Computed values

HoCr₁₂B₆ (space group R3̄m) by DFT-PBE → mean atomic volume 10.8 Å^3/atom
ordered PbS₀.₅Se₀.₅ (space group R3̄m) by DFT-PBE → mean atomic volume 28.5 Å^3/atom